{"compound": "HN(CH3)2 on Ni(111)", "method": "optB88-vdW//rev-vdW-DF2", "remark": "the same calculation in rev-vdW-DF2 missed its lab check", "adsorption energy (negative if bound) [eV]": -1.25, "formation energy (against CH4(g), NH3(g) and H2(g)) [eV]": 0.63}
{"compound": "Ni/Si-terminated NiSi(010) slab with Pt substituted for one of its top-layer Si atoms", "system": "axes b < a < c", "method": "rev-vdW-DF2", "height of Pt above the clean surface's top atoms [Å]": 0.24, "displacement of Pt from the lattice site [Å]": 0.47, "distance from Pt to the nearest Ni [Å]": 2.57, "distance from Pt to the nearest Si [Å]": 2.57, "Bader charge of Pt [e]": -0.64, "largest displacement of a host atom [Å]": 0.44}
{"compound": "gas-phase reaction MoF2Cl3 → MoFCl3 + F", "method": "PBE0-D3(BJ)", "bond dissociation enthalpy at 298 K [kJ/mol]": 334.1, "reaction entropy at 298 K and 1 bar [J/(mol K)]": 146}
{"compound": "gas-phase formation of BCl2SiH3 and HCl from BCl3 and SiH4 by silylation", "method": "ωB97X-D3(BJ)", "reaction entropy at 298 K and 1 bar [J/(mol K)]": 35.5, "zero-point contribution to the reaction enthalpy [kJ/mol]": -2.8}